DFT results

Crystal & Symmetry & Method & Result \\
\hline
Rh₂FeCr & Pmmm & r2SCAN meta-GGA & magnetic moment per atom 0.0 μB per atom \\
TiCr₂Se₄ & C2/m & r2SCAN meta-GGA & plasma frequency 0.66 eV; r.m.s. Fermi speed 1.82 ×10⁵ m/s; ρλ 225 ×10⁻¹⁶ Ω m²; lowest plasma frequency ω_p 0.51 eV; ħω_p (max) 0.74 eV; ρ × λ (best axis) 178 ×10⁻¹⁶ Ω m² \\